{"formula": "AlN (aluminum nitride)", "case": "pair made of a substitutional yttrium impurity at the aluminum site and a substitutional zinc impurity at the aluminum site, charge +1, spin 1, about C1 symmetry, nucleus: N with 2 Al at 1.87 to 1.93 Å, 1 Zn at 1.96 Å and 1 Y at 2.18 Å, with the most spin", "xc": "PBEsol on HSE06 geometries", "isotropic ¹⁴N hyperfine coupling a [MHz]": 7.70, "axial ¹⁴N hyperfine coupling b (A∥ = a + 2b) [MHz]": 9.14, "quadrupole coupling eQVzz/h of ¹⁴N [MHz]": 2.43, "net spin on the atom (in its Voronoi cell) [electrons]": 0.455}
{"formula": "GaN (gallium nitride)", "case": "substitutional tungsten impurity at the gallium site, charge +2, spin 1/2, about Cs symmetry, nucleus: N with 1 W at 1.94 Å and 3 Ga at 2.03 Å, 1.94 Å from the atom with the most spin", "xc": "r2SCAN on HSE06 geometries", "remark": "in a test radical the isotropic part was over 25% off the all-electron value", "isotropic ¹⁴N hyperfine coupling a [MHz]": 0.26, "axial ¹⁴N hyperfine coupling b (A∥ = a + 2b) [MHz]": 2.50}
{"formula": "BN", "sg": "#216", "case": "pair made of a substitutional carbon impurity at the boron site and a substitutional sulfur impurity at the nitrogen site, charge +1, spin 1/2, about C3v symmetry, nucleus: N with 1 C at 1.46 Å and 3 B at 1.56 to 1.61 Å, 1.46 Å from the atom with the most spin, mean of 3 alike", "xc": "DD-PBE0 on HSE06 geometries", "isotropic ¹⁴N hyperfine coupling a [MHz]": 5.70, "axial ¹⁴N hyperfine coupling b (A∥ = a + 2b) [MHz]": 0.64, "quadrupole coupling eQVzz/h of ¹⁴N [MHz]": 2.61, "net spin on the atom (in its Voronoi cell) [electrons]": 0.004}